H interstitial near the amorphous Al₂O₃/monolayer MoS₂ interface, 5.7 Å into the amorphous Al2O3 from interface 2, bonded to 1 O at charge +1, bonded to 2 Al at charge -1, Fermi level at the VBM of monolayer MoS2, against H2 molecules; r2SCAN+rVV10 (remark: one site in one model; its depth differs with its charge; not checked against measurements); E^f (q = +1): -1.84 eV
Al(CH₂CHCH₂)I on Al-terminated NiAl(100); optB88-vdW//rev-vdW-DF2 (remark: the same calculation in rev-vdW-DF2 missed its lab check); energy of formation from Al(s), CH₄(g), HI(g) and H₂(g): -0.51 eV
atomic O adsorbed on Mo(321) precovered with 6.3 I per nm², 1.11 nm² cell; RPBE//rev-vdW-DF2 (remark: the same calculation in rev-vdW-DF2 missed its lab check on clean surfaces); formation energy ΔEf with respect to gaseous H₂O and H₂: -0.76 eV; ΔΔE_ads vs. clean surface (positive = weaker binding): 0.66 eV
SiHI2 adsorbed on Si-terminated IrSi(011) (axes b < a < c) precovered with 19.1 Ir per nm², 1.57 nm² cell; rev-vdW-DF2 (remark: this method missed its lab check on clean surfaces; the surface itself rearranges; an adsorbed state may be short-lived); formation energy referenced to gas-phase HI, SiH₄ and H₂: -4.14 eV
EtCp adsorbed on Ni/Si-terminated NiSi(111) precovered with 1.3 (EtCp) per nm², supercell area of 1.54 nm²; RPBE//rev-vdW-DF2 (remark: the same calculation in rev-vdW-DF2 missed its lab check on clean surfaces); formation energy ΔEf with respect to gaseous CH₄ and H₂: 7.56 eV
interstitial hydrogen close to the interface of o-HfO₂(100) with amorphous SiO₂, 2.8 Å into the amorphous SiO2 from interface 2, bonded to 1 O at charge +1, bonded to 1 Hf + 1 Si at charge -1, Fermi level at the VBM of orthorhombic HfO2, against H2 molecules; HISS (remark: one site in one model; not checked against measurements); E^f (q = 0): 2.26 eV
CH₂NH₂ on Si-terminated Mo₅Si₃(110); rev-vdW-DF2 (remark: this method missed its lab check); formation energy referenced to gas-phase CH₄, NH₃ and H₂: 0.29 eV
adsorbed Al(CH₃)₂ on IrAl(110) (mixed Al/Ir termination, F precoverage 9.8 nm⁻²), supercell area of 1.02 nm²; r2SCAN+rVV10//rev-vdW-DF2 (remark: the same calculation in rev-vdW-DF2 missed its lab check on clean surfaces; the surface itself rearranges; an adsorbed state may be short-lived; the layer has a lower arrangement that the search missed; the search may have missed a lower arrangement of the layer; may include a further rebuilding of the surface); E_f [reference phases: Al(s), CH₄(g), H₂(g)]: -1.57 eV
atomic Si adsorbed on Si-terminated tetragonal WSi2(112) precovered with 14.5 O per nm², 1.24 nm² cell; RPBE//rev-vdW-DF2 (remark: the same calculation in rev-vdW-DF2 missed its lab check on clean surfaces; the surface itself rearranges; the layer rearranges into a lower form than its reference; may include a further rebuilding of the surface); formation energy ΔEf with respect to gaseous SiH₄ and H₂: -0.35 eV; ΔΔE_ads vs. clean surface (positive = weaker binding): -0.40 eV
Rh(CH₂CHCH₂)(CO) adsorbate on Rh(100); r2SCAN+rVV10//rev-vdW-DF2 (remark: the same calculation in rev-vdW-DF2 missed its lab check); energy of formation from Rh(s), CH₄(g), H₂O(g) and H₂(g): 3.25 eV
Ru(PF₃)₄ on Al/Ru-terminated RuAl(110); RPBE//rev-vdW-DF2 (remark: the same calculation in rev-vdW-DF2 missed its lab check; some starts fell apart, so it may be short-lived); energy of formation from Ru(s), HF(g), PH₃(g) and H₂(g): -6.02 eV
interstitial O near the interface of amorphous Al2O3 on β-Ga2O3(-201), 0.7 Å into the β-Ga2O3 from interface 1, bonded to 1 Al + 1 Ga + 1 O at charge +1, bonded to 3 Al at charge -2, Fermi level at the VBM of β-Ga2O3, against O2 molecules; r2SCAN (remark: one site in one model; the defect moves or rebonds away from this site; its depth differs with its charge; not checked against measurements); E^f (q = -1): 4.03 eV; E^f (q = -2): 6.14 eV
C interstitial near the SiO₂/4H-SiC(1-100) interface, 1.0 Å into the amorphous SiO2 from interface 2, bonded to 1 C + 1 O at charge +2, bonded to 1 C + 1 O + 1 Si at charge -2, Fermi level at the VBM of 4H-SiC, against graphite; HISS (remark: one site in one model; not converged with the cell's size; not checked against measurements); E^f (q = -2): 10.31 eV
interstitial O near the interface of amorphous HfO2 on monolayer WSe2, 6.8 Å into the amorphous HfO2 from interface 2, bonded to 2 Hf + 1 O at charge 0, bonded to 3 Hf at charge -2, Fermi level at the VBM of monolayer WSe2, against O2 molecules; r2SCAN+rVV10 (remark: one site in one model; its depth differs with its charge; not checked against measurements); E^f (q = -2): -0.56 eV
H/NbSi₂(10-12) (adatom, Si-terminated surface, preadsorbed I at 5.2 nm⁻²), supercell area of 1.53 nm²; optB88-vdW//rev-vdW-DF2 (remark: the same calculation in rev-vdW-DF2 missed its lab check on clean surfaces); formation energy relative to H₂(g): -0.28 eV; ΔΔE_ads vs. clean surface (positive = weaker binding): 0.15 eV
SiI2CH3 adsorbed on Mo/Si-terminated tetragonal MoSi2(110); RPBE//rev-vdW-DF2 (remark: the same calculation in rev-vdW-DF2 missed its lab check); formation energy referenced to gas-phase CH₄, SiH₄, HI and H₂: -2.21 eV
CH₃CH(CH₃)NCHCHNC(CH₃)CH₃ on Al-terminated Ni₂Al₃(10-11); RPBE//rev-vdW-DF2 (remark: the same calculation in rev-vdW-DF2 missed its lab check); formation energy referenced to gas-phase CH₄, NH₃ and H₂: 8.05 eV
vacant O site in amorphous In–Ga–Zn oxide (In:Ga:Zn = 4:1:1), mean over 5 O sites surrounded by 4 In, EF at the conduction-band minimum, referenced to ½O₂; HSE06 (remark: a learned potential made the glass; not checked against measurements); defect formation energy E^f[X^q] for q = +2: 2.56 eV
SiH₃ adsorbed on CsCl-type RuSi(110), Ru/Si termination, O precoverage 12.3 nm⁻², supercell area of 0.97 nm²; r2SCAN+rVV10//rev-vdW-DF2 (remark: the same calculation in rev-vdW-DF2 missed its lab check on clean surfaces; the surface itself rearranges; the layer rearranges into a lower form than its reference; the search may have missed a lower arrangement of the layer; may include a further rebuilding of the surface); formation energy ΔEf with respect to gaseous SiH₄ and H₂: -0.27 eV; ΔΔE_ads vs. clean surface (positive = weaker binding): 1.19 eV
F at an interstitial site in amorphous In-Ga-Zn oxide (In:Ga:Zn = 1:3:2 at. ratio), site where it relaxes to a fluoride ion in the -1 charge state, F coordinated to Ga (2.00 Å) and In (2.24 Å), Fermi level at the CBM, relative to ½F₂; HSE06 (relaxed in HSE06) (remark: a learned potential made the glass; not checked against measurements; one site in one model); defect formation energy E^f[X^q] for q = -1: -3.63 eV
Al(CH3CH(CH2)CH3)I adsorbed on Al/Cu-terminated θ-CuAl2(101); RPBE//rev-vdW-DF2 (remark: the same calculation in rev-vdW-DF2 missed its lab check); energy of formation from Al(s), CH₄(g), HI(g) and H₂(g): 1.80 eV
near-interface oxygen vacancy in a-HfO₂/a-Al₂O₃, a-HfO₂, 3.0 Å from interface 1, 3-Hf-bonded site, EF at a-HfO₂ VBM, chemical potential from the O₂ molecule; HSE06 (remark: one site in one model; not checked against measurements); E^f (q = +1): 2.23 eV; E^f (q = 0): 6.13 eV
near-interface oxygen vacancy in the a-Al₂O₃/ZnO(11-20) stack, in a-Al₂O₃, 5.3 Å from interface 2, site bonded to 3 Al, EF at the ZnO VBM, referenced to molecular O₂; HSE06 (remark: one site in one model; not checked against measurements); E^f (q = +1): 3.51 eV; E^f (q = 0): 6.01 eV
CHOH on Ir(211) with 1.8 preadsorbed CH₂CHCH₂ per nm², supercell area of 1.09 nm²; rev-vdW-DF2 (remark: this method missed its lab check on clean surfaces); formation energy referenced to gas-phase CH₄, H₂O and H₂: 0.47 eV; ΔΔE_ads vs. clean surface (positive = weaker binding): 0.02 eV